Calculated properties

[PBEsol (partly with r2SCAN force constants) + T-matrix and Boltzmann transport] zinc-blende GaAs (F-43m), interstitial Co, charge +1, 2 unpaired electrons, no free-carrier scattering (remark: the same calculation in r2SCAN missed its lab check on dopants that give free carriers; the defect's scattering is probably a little low; leaves out scattering by the defect's spin or reorientation): defect concentration for a 10% reduction in lattice thermal conductivity at 300 K = 1.4e+19 per cm³, defect concentration for a 50% reduction in lattice thermal conductivity at 300 K = 3e+20 per cm³